- ScSb5Se3Te6 (#8), 2D slab, 1 layer: r2SCAN+D3(BJ) (remark: doubtful) IP 5.3 eV
- SrCO3 (P21/m), (010) surface, 10.1 Å film: HSE06 IP 7.2 eV
- Ca3VN3 (Cmcm), (001) surface, 12.5 Å film: r2SCAN IP 3.0 eV
- (11-20)-oriented KBiSSe surface (#160), 4.2 Å film: WC IP 4.5 eV